1. rhombohedral RbClO3 [R3m]: revPBE+D3 highest phonon at Γ with LO-TO splitting 968 cm⁻¹
2. chalcostibite CuSbS2: r²SCAN+rVV10, harmonic highest phonon at Γ with LO-TO splitting 348 cm⁻¹